DFT results

Au$_2$CuAgIn$_8$ [I4/mmm, no. 139] was studied in r2SCAN+SOC, where its enthalpy of formation equals -0.20 eV atom⁻¹.